First-principles data

free-standing (110)-oriented film of polar orthorhombic HfO2 (Pmn21, 5 cation layers thick), hkl in the 3.4 × 5.1 × 3.8 Å cell setting, NH-for-O substitution at 2 per 47 Å² on each face | r2SCAN+rVV10 (remark: not checked against measurements) | cation layer 1–2 spacing (surface layer = 1, avg. of both sides) 2.767 Å | cation layer 2–3 spacing (surface layer = 1, avg. of both sides) 2.843 Å
bare Cu2O(111), reaction HfCl4 → HfCl3* + Cl* (dissociative adsorption), 1.24 nm² cell | RPBE//r2SCAN+rVV10 (remark: not checked against measurements; the reference surface relaxed to a lower form) | ΔE_ads before reaction (negative if bound) -0.89 eV | E(product) − E(separated reactants) -1.28 eV
free-standing 2H-WSe2 monolayer with one W atom replaced by vanadium and one H atom adsorbed beside it | r2SCAN+rVV10 (remark: the same atoms are lower as another defect; not checked against measurements) | formation energy when neutral (from bcc V, H2 gas and bcc W) 0.29 eV
Si–Si bond cleavage by water in the Si cluster model SiH(SiH3)(OH)-SiH3 in the aqueous phase, 3 additional explicit water molecules, pure water, associative mechanism | DLPNO-CCSD(T)/CBS//B3LYP-D4 plus ωB97M-V/SMD solvation (remark: this method missed its lab check; in ωB97M-V/SMD it lies below a neighboring minimum, so is no barrier from that side) | relative Gibbs free energy of TS1 (Si-O bond forming and 2 H transfers, 25 °C, separated reactants set to zero) 102.0 kJ/mol